First-principles data

Calculations on B7N4P3 (I-4m2) (+1% uniaxial strain along [100]) with GFN1-xTB (tight binding) yield a calculated smallest direct gap of 2.780 eV. Calculations on chalcopyrite CuBSe2 with r2SCAN+D3(BJ)-ATM+SOC yield a calculated smallest direct gap of 1.666 eV. With DD-r2SCANH, we obtain for PbZrSi2O7 (C2) (on the lattice of CaZrSi2O7) a calculated smallest direct gap of 5.973 eV. In experiments on Nb2O5 (orthorhombic, Pbam), the band gap is 3.5 eV. With DD-r2SCANH, we obtain for Nb2O5 (No. 12) a calculated smallest direct gap of 5.256 eV.